PBEsol predicts that Ta4W18SbP (space group P4mm) has a ΔH_f of -0.1 eV atom⁻¹.
HSE06 gives Cu3AsS4 (space group P-43m) a magnetic moment per atom of 0.0 μ_B/atom.